| Crystal | Space group | System | Functional | Remark | Result |
|---|---|---|---|---|---|
| amorphous SiO2 with 4.1 OH/nm² | - | reaction O-H* + O-SiH2I* → (O)2SiH2* + HI (later ligand exchange; following O-H* + SiH2I2 → O-SiH2I* + HI; the grafted Si is bonded to one O of the surface), slab model with a 1.45 nm² lateral cell | ωB97M-V//r2SCAN+rVV10 | r2SCAN+rVV10 missed its lab check on barriers; one patch of a glass that a learned potential made | activation energy 0.82 eV; barrier for the back reaction of the adsorbed products 0.93 eV |
| BN | F-43m | shifted antiphase boundary on (110), translated along the interface relative to the ideal geometry | r2SCAN | - | normal displacement across the fault (positive for expansion) 0.163 Å |
| N on O's site in amorphous Ga-Zn oxide (Ga:Zn = 1:2) | - | at an O site originally bonded to Ga at 1.92 Å, Zn at 1.96 Å, Zn at 1.99 Å, Zn at 2.09 Å | r2SCAN | a learned potential made the glass; not checked against measurements, and a related check on crystals missed; a single hole may be bound too weakly; one site in one model | U_eff 0.20 eV |
| gas-phase reaction IrI3 → IrI2 + I | - | - | a collision-limit estimate on ωB97M-V//PBE0-D3(BJ) | not checked against measurements; a ground state's spin is unsure; spin-orbit coupling is treated only roughly | upper limit of log10 k∞ (k∞ in s⁻¹) at 200 °C 0.4; upper limit of log10 k∞ (k∞ in s⁻¹) at 300 °C 3.0; upper limit of log10 k∞ (k∞ in s⁻¹) at 400 °C 4.8 |